First-principles data

When InAlCr2O6 (R3) is calculated with r2SCAN+U, the effective density of valence states at 300 K is 1.4e+21 per cm³, the distance to the next valence band of its spin is 0.01 eV and the distance to the valence top of the other spin is 1.22 eV.
When BaKI$_3$ (Cmcm) is calculated with r2SCAN+rVV10, the calculated least direct gap is 4.06 eV and the calculated band gap with spin-orbit coupling is 3.64 eV.
We ran DFT (r2SCAN) on Al$_8$Co$_4$Mg (I4/mmm) and found that its electrons per atom (filled shells, Co 3d) is 8.1, its band centre from the Fermi level (filled shells, Co 3d) is -1.86 eV, its electrons per atom (filled shells, Al 3p) is 2.4 and its band centre from the Fermi level (filled shells, Al 3p) is -4.04 eV.
We ran DFT (r2SCAN) on Sn$_5$La$_{12}$S$_{28}$ (P1) and found that its r2SCAN gap without the coupling is 1.88 eV.
We ran DFT (r2SCAN) on LiAm(CO3)2 (C2/c) and found that its net magnetic moment is 0.60 μB/atom.
When TaInLi$_4$O$_6$ (C2) is calculated with DFT (r2SCAN), the mean Bader basin volume (Li) is 3.1 Å³, the mean Bader basin volume (In) is 11.1 Å³, the mean Bader basin volume (Ta) is 8.8 Å³ and the mean Bader basin volume (O) is 14.5 Å³.
When Al$_3$ZnSr$_3$Ge$_2$ (P$\bar{6}$2m) is calculated with DFT (r2SCAN), the interband ε2 (3 eV) is 16 and the interband ε2 (5 eV) is 3.9.
When IrRu$_3$Sc$_2$ (P6$_3$/mmc) is calculated with DFT (r2SCAN), the states at the Fermi level is 0.82 per eV per atom.
We ran DFT (r2SCAN) on PbCa$_3$ (Pm$\bar{3}$m) and found that its electrons outside the atoms per formula unit is 0.90.
When RhV$_2$C (R$\bar{3}$m) is calculated with DFT (r2SCAN), the elastic constant (C11) is 458 GPa, the elastic constant (C12) is 153 GPa, the elastic constant (C13) is 150 GPa, the elastic constant (C33) is 486 GPa, the elastic constant (C44) is 81.8 GPa and the elastic constant (C14) is 42.4 GPa.
We ran DFT (r2SCAN) on Co$_3$W (I4/mmm) and found that its nearest neighbours (Co–Co) is 2.50 Å and its nearest neighbours (W–Co) is 2.51 Å.
We ran r2SCAN shifted to the HSE06 gap on sodium yttrium pyrophosphate (P2_1) and found that its refractive index at long wavelengths is 1.57, its electronic permittivity is 2.48, its refractive index at 589 nm is 1.59, its birefringence at long wavelengths is 0.004, its birefringence at 589 nm is 0.004 and its Abbe number is 73.